Computed values

(100) CoSb2-type rhodium diphosphide surface, 15.8 Å film by HISS (remark: doubtful: it includes the strain energy of another functional's geometry) => specific surface energy 1.40 J/m²
(112̄0) Sn₂Pb₃Se₂Te₃ surface in #160, 8.8 Å film by GGA-PBEsol => specific surface energy 0.33 J/m²
HfZr2Rh2NiAl3 in Amm2, (010) surface, 6.1 Å film by GGA-PBEsol => specific surface energy 2.21 J/m²
(112̄0) PbMg₂S₃ surface in #164, 7.6 Å film by HSE => specific surface energy 0.49 J/m²